Computed values

[HSE06 ΔSCF on r2SCAN+rVV10 geometries] hydroxylated (-111) surface of monoclinic HfO2 with 2.3 terminal and 2.3 bridging OH groups per nm², Hf atom (in C13H17Hf; bonded to 11 C, and to O of the surface) of the adsorbed product of the step O-H* + Hf(MeCp)2Me(OMe) → O-Hf(MeCp)2Me* + MeOH, coverage 0.76 per nm² (remark: not checked against measurements; the product may have lower forms; less sure for a transition metal in a compound): core-level Hf 4f7/2 binding-energy shift (relative to Hf bonded to O and 11 C in gaseous Hf(MeCp)2Me(OMe)) = -0.24 eV
[HSE06 ΔSCF on r2SCAN+rVV10 geometries] amorphous SiO2 with 4.1 Si-CH3 per nm², Hf atom (bonded to 4 O, and to O of the surface) of intact adsorbed Hf(OMe)4, coverage 0.69 per nm² (remark: not checked against measurements; one small patch, and a learned potential made the glass; less sure for a transition metal in a compound): core-level Hf 4f7/2 binding-energy shift (relative to Hf bonded to 4 O in gaseous Hf(OMe)4) = -0.05 eV